Computed values

Formula & Symmetry & Case & Method & Remark & Result \\
\hline
ZrPd$_3$ & I4/mmm & (100) surface, 4.0 Å slab & SOGGA & - & density of states within about 0.2 eV of the Fermi level 0.749 states/eV per atom \\
Zr2TiCu & P4/mmm & (110) surface, 8.7 Å film & PBEsol & - & density of states within about 0.2 eV of the Fermi level 1.353 states/eV per atom \\
CoNi$_2$Se$_4$ & C2/m & (001) surface, 5.3 Å slab & r2SCAN & - & density of states within about 0.2 eV of the Fermi level 0.739 states/eV per atom \\
HfPdNiAl & P6$_3$mc & (11$\bar{2}$0) surface, 10.4 Å slab & HSE06 & - & density of states within about 0.2 eV of the Fermi level 0.434 states/eV per atom \\
ScSeS & P2$_1$ & - & PBEsol & doubtful: the cell's symmetry or starting geometry may have kept it from a lower structure & density of states within about 0.2 eV of the Fermi level 0.001 states/eV per atom \\
Ba$_2$PtCu & R3m & - & LDA & - & density of states within about 0.2 eV of the Fermi level 0.895 states/eV per atom \\
Ba$_3$Al$_2$Sn$_2$ & Immm & - & r2SCAN+SOC & - & density of states within about 0.2 eV of the Fermi level 0.328 states/eV per atom \\
Ti$_2$TaAl$_3$ & Cmmm & (010) surface, 5.9 Å slab & HISS & - & density of states within about 0.2 eV of the Fermi level 0.823 states/eV per atom \\
Y$_3$Co$_2$Sn$_3$ & C2/m & - & SG4 & - & density of states within about 0.2 eV of the Fermi level 0.664 states/eV per atom \\
Ti$_2$Pd$_2$Ag & P4/mbm & (100) surface, 14.8 Å slab & HISS & - & density of states within about 0.2 eV of the Fermi level 0.563 states/eV per atom \\
D022 TaNi$_3$ & - & (100) surface, 3.6 Å slab & LDA & - & density of states within about 0.2 eV of the Fermi level 1.364 states/eV per atom \\
Rh$_2$CuAl$_8$ & C2/m & (010) surface, 13.6 Å slab & OFR2 & - & density of states within about 0.2 eV of the Fermi level 0.282 states/eV per atom \\
SrLaCo & Cmcm & - & HSE06 & - & density of states within about 0.2 eV of the Fermi level 0.718 states/eV per atom \\
rutile VO$_2$ & P4$_2$/mnm & (101) surface, 11.9 Å slab & LDA & - & density of states within about 0.2 eV of the Fermi level 0.582 states/eV per atom; spin polarisation near the Fermi level 7.46 %; largest spin moment on one atom 1.109 μB \\
V$_2$CS$_2$ & P$\bar{3}$m1 & - & LDA & - & density of states within about 0.2 eV of the Fermi level 0.324 states/eV per atom \\
Pt$_2$AuZn$_7$ & P3m1 & (11$\bar{2}$0) surface, 4.3 Å slab & vdW-DF3-opt1 & doubtful & density of states within about 0.2 eV of the Fermi level 0.351 states/eV per atom \\
Nb$_3$In & P4/mmm & (110) surface, 7.2 Å slab & LDA & - & density of states within about 0.2 eV of the Fermi level 1.106 states/eV per atom \\
4H hexagonal Ag & - & (11$\bar{2}$0) surface, 4.3 Å slab & LDA & doubtful & density of states within about 0.2 eV of the Fermi level 0.474 states/eV per atom \\
CaRuNiSi$_2$ & I$\bar{4}$m2 & (100) surface, 7.9 Å slab & PBEsol & - & density of states within about 0.2 eV of the Fermi level 0.501 states/eV per atom \\
1T-CrTe$_2$ & - & 2D sheet, 2-layer slab & r2SCAN+rVV10 & - & density of states within about 0.2 eV of the Fermi level 0.456 states/eV per atom; spin polarisation near the Fermi level 35.47 %; largest spin moment on one atom 3.066 μB \\
Nb$_3$VN$_4$ & P3m1 & (11$\bar{2}$0) surface, 7.8 Å slab & HSE06 & - & density of states within about 0.2 eV of the Fermi level 0.199 states/eV per atom \\
Rh$_4$Pt & I4/m & - & vdW-DF3-opt1 & - & density of states within about 0.2 eV of the Fermi level 1.458 states/eV per atom \\
Al$_2$PAs & P$\bar{6}$m2 & - & r2SCAN & - & density of states within about 0.2 eV of the Fermi level 0.188 states/eV per atom; mean Fermi velocity 5.506 10⁵ m/s \\
PdPtSb$_2$ & P$\bar{3}$m1 & (10$\bar{1}$0) surface, 10.7 Å slab & rev-vdW-DF2 & doubtful & density of states within about 0.2 eV of the Fermi level 0.522 states/eV per atom \\